{"formula": "CuAl3P2Se2", "sg": "P-4m2, #115", "xc": "PBEsol+U+SOC", "Debye temperature Θ_D from the average sound velocity [K]": 378.1}
{"formula": "HfGeO4", "sg": "I41/amd", "xc": "PBEsol", "Debye temperature Θ_D from the average sound velocity [K]": 508.2}